Computed values

Within MACE-MPA-0 (machine-learned potential), Fe6PtPdNi2 [P4mm] is found to have a volume of 13 Å³/atom.
Ca3MgO [Pm-3m] was studied in HSEsol+SOC, where its volume equals 24 Å³/atom.
Within r²SCAN, orthorhombic WRu2Al6 [Fmmm] is found to have a volume of 14 Å³/atom.
Rb2Ag2SnSe4 [C222] was studied in r²SCAN, where its volume equals 32 Å³/atom.
Within LDA, tetragonal SnGeTe2 [P4/mmm] is found to have a volume of 28 Å³/atom.
Within rVV10, triclinic Hf4TaNbSe6Te6 [P1] is found to have a volume of 28 Å³/atom.
Within PBEsol, orthorhombic Y4Sb3Bi [Cmmm] is found to have a volume of 29 Å³/atom.
Within rev-vdW-DF2, orthorhombic NbMoTe4 [Amm2] is found to have a volume of 26 Å³/atom.
Within r²SCAN, Hf2Ni2SiGe3 [Amm2] is found to have a volume of 15 Å³/atom.
tetragonal NbWGe [P4/nmm] was studied in PBEsol, where its volume equals 16 Å³/atom.
cubic Zn4P6N12S [I-43m] (uniaxially strained by -4.5% along [111]) was studied in r²SCAN, where its volume equals 12 Å³/atom.
tetragonal Ca3In2O6 [I4/mmm] was studied in LDA, where its volume equals 14 Å³/atom.
Within PBEsol, orthorhombic BaMgInGa2 [F222] is found to have a volume of 25 Å³/atom.
TaTiVWS8 [P2/m] was studied in r2SCAN+D3(BJ), where its volume equals 19 Å³/atom.
hexagonal Co3Cu [P-6m2] (ε_biax = -0.8% in the (0001) plane) was studied in MEAM (force field), where its volume equals 11 Å³/atom.
Within r²SCAN, monoclinic Mo5Cu2 [C2/m] is found to have a volume of 15 Å³/atom.
Within r2SCAN+rVV10, SiCl4 [I-43m] is found to have a volume of 31 Å³/atom.
tetragonal EuFCl [P4/nmm] (uniaxially strained by -1% along [001]) was studied in r²SCAN, where its volume equals 19 Å³/atom.
ScBN2 [C2/m] (-1% uniaxial strain along [100]) was studied in PBEsol, where its volume equals 9 Å³/atom.
tetragonal V8Cd [I4/mmm] was studied in PBEsol, where its volume equals 14 Å³/atom.
cubic LiHfRhPb [F-43m] was studied in r²SCAN, where its volume equals 17 Å³/atom.
rhombohedral RbYbSe2 [R-3m] (ε_biax = +0.5% in the (0001) plane) was studied in MACE-MPA-0 (machine-learned potential) (remark: doubtful: it relaxed to a cell whose proportions differ from the given one's by over 8%), where its volume equals 33 Å³/atom.
tetragonal CTe2 [P42/mnm] (external pressure of 4 GPa) was studied in r2SCAN+D3(BJ), where its volume equals 28 Å³/atom.
Within r²SCAN, tetragonal K5AgO2Se [P4/mmm] (uniaxially strained by -2% along [001]) is found to have a volume of 28 Å³/atom.